Simulation summary

Compound, Space group, Case, Functional, Remark, Result
Ga3BAs4, "P3m1, no. 156", -, PBEsol, -, density of states within about 0.4 eV of the Fermi level 0.043 states/eV per atom
GaZnRh4Sc2, "P4/mmm, no. 123", -, BEEF-vdW, -, density of states within about 0.4 eV of the Fermi level 0.335 states/eV per atom
BiCa8Sb5, "I-4, no. 82", -, MN12-SX, -, density of states within about 0.4 eV of the Fermi level 0.593 states/eV per atom
Fe2UCSi, "Cmcm, no. 63", -, r2SCAN, doubtful, density of states within about 0.4 eV of the Fermi level 0.879 states/eV per atom; spin polarisation near the Fermi level 36.61 %; largest spin moment on one atom 1.665 μB
Hf2TiInC, P2/m, "Na substituting for Hf, 1 in 12", PBEsol, doubtful: it relaxed to a cell whose proportions differ from the given one's by over 8%, density of states within about 0.4 eV of the Fermi level 0.604 states/eV per atom
Sn4ZnRu, "I4/mcm, no. 140", -, HSE06, "doubtful: the k-mesh, or the interpolation on it, may be too coarse", density of states within about 0.4 eV of the Fermi level 0.219 states/eV per atom
AlGa2NAs2, "Cm, no. 8", "neutral aluminum monovacancy (VAl), supercell of 36 atoms", r2SCAN, -, density of states within about 0.4 eV of the Fermi level 0.202 states/eV per atom
Ga6Nb10C, "P-31m, no. 162", -, r2SCAN+D3(BJ)-ATM, -, density of states within about 0.4 eV of the Fermi level 0.528 states/eV per atom
CuPd3Ba8, "R-3m, no. 166", -, SOGGA, -, density of states within about 0.4 eV of the Fermi level 0.768 states/eV per atom
ZrRh5Si, P4/mmm, "neutral Ar interstitial, 28-atom cell", LAK, -, density of states within about 0.4 eV of the Fermi level 0.683 states/eV per atom
ZrTiTe4, P2/m, "Sn substituting for Te (next to 1 Ti and 2 Zr), 1 in 16", HISS, -, density of states within about 0.4 eV of the Fermi level 0.341 states/eV per atom
Ni3Mg, "P-4m2, no. 115", -, SCAN+rVV10, -, density of states within about 0.4 eV of the Fermi level 1.090 states/eV per atom
Ir2SrSi2, "I4/mmm, no. 139", -, r2SCAN+SOC, -, density of states within about 0.4 eV of the Fermi level 0.265 states/eV per atom
A15 PtV3, -, "platinum-site iron (Fe_Pt), 1-in-8 replacement", r2SCAN, -, density of states within about 0.4 eV of the Fermi level 1.096 states/eV per atom
V4Co3CaO12, "Im-3, no. 204", "neutral vanadium monovacancy (v_V), supercell of 40 atoms", AM05, -, density of states within about 0.4 eV of the Fermi level 0.636 states/eV per atom
Zn5Ag5Sr2, "Pmmm, no. 47", "strontium-site calcium (CaSr) (next to 10 Ag and 8 Zn), 1-in-4 replacement", r2SCAN, -, density of states within about 0.4 eV of the Fermi level 0.417 states/eV per atom
Cu3Au-type SnPt3, -, "tin-site molybdenum (MoSn), 1-in-8 replacement", PBEsol, -, density of states within about 0.4 eV of the Fermi level 0.525 states/eV per atom; spin polarisation near the Fermi level 5.80 %; net spin moment of the cell 0.625 μB; largest spin moment on one atom 0.379 μB
Pb2Pd3Te2, "Pmmn, no. 59", "neutral palladium monovacancy (VPd) (9-fold site), supercell of 28 atoms", r2SCAN, -, density of states within about 0.4 eV of the Fermi level 0.326 states/eV per atom
MgSc2Ir, Fm-3m, -, LDA, -, density of states within about 0.4 eV of the Fermi level 0.686 states/eV per atom
Al6PtSr, "P4/mmm, no. 123", "neutral aluminum monovacancy (VAl) (5-fold site), supercell of 32 atoms", r2SCAN, -, density of states within about 0.4 eV of the Fermi level 0.306 states/eV per atom
cubic Laves phase Cr2Nb, -, -, GAM, -, density of states within about 0.4 eV of the Fermi level 1.154 states/eV per atom
HgAgF6, "P-1, no. 2", -, MVS, -, density of states within about 0.4 eV of the Fermi level 0.256 states/eV per atom
L12 SnNi3, "Pm-3m, no. 221", "nickel-site tungsten (WNi), 1-in-24 replacement", rev-vdW-DF2, -, density of states within about 0.4 eV of the Fermi level 0.753 states/eV per atom
Nb4Ta2As3P3, "Cm, no. 8", "neutral niobium monovacancy (VNb) (site 4 of 4), supercell of 36 atoms", PBEsol, -, density of states within about 0.4 eV of the Fermi level 0.407 states/eV per atom